Calculated properties

diamond-cubic Ge (Fd$\bar{3}$m), Al$_{Ge}$-P$_{Ge}$, at the measured lattice, charge 0, atom: Ge with 3 Ge at 2.44 to 2.45 Å and 1 Al at 2.45 Å, 2.5 Å from the defect
functional: PBEsol ΔSCF on r²SCAN geometries
remark: such values missed their lab check; one k-point can split like atoms by about 0.3 eV
ΔBE(Ge 2p) vs. defect-free bulk: -0.34 eV

zincblende SiGe, P$_{Si}$, an ordered alloy, charge +1, atom: Ge with 1 P at 2.41 Å and 3 Si at 2.41 Å, 2.4 Å from the defect
functional: PBEsol ΔSCF on r²SCAN geometries
remark: such values missed their lab check; metastable, as the same atoms form a lower defect; one k-point can split like atoms by about 0.3 eV
ΔBE(Ge 2p) vs. defect-free bulk: 0.63 eV

alpha-quartz GeO$_2$ (P3$_1$21), Vac$_{Ge}$, charge -2, atom: Ge with 5 O at 1.80 to 1.91 Å and 1 Ge at 2.70 Å, 1.9 Å from the defect
functional: PBEsol ΔSCF on r²SCAN geometries
remark: such values missed their lab check
ΔBE(Ge 2p) vs. defect-free bulk: -1.64 eV

nitrided SiO2 on Si0.75Ge0.25(110) strained to Si, Ge atom (bonded to 2 Si at 2.39 Å and 2 Ge at 2.44 Å; 8.4 Å into the Si0.75Ge0.25 from the interface) in a stack
functional: PBEsol ΔSCF on HSE06 geometries
remark: atoms' shifts narrowly missed their lab check; one small model of the interface
Ge 2p chemical shift from the average binding energy in the bulk-like region of the Si$_{0.75}$Ge$_{0.25}$: 0.05 eV
initial-state component of the germanium 2p chemical shift from the mean peak position inside the Si$_{0.75}$Ge$_{0.25}$: 0.07 eV
final-state part of the Ge 2p CLS (vs. Si$_{0.75}$Ge$_{0.25}$ interior mean): -0.02 eV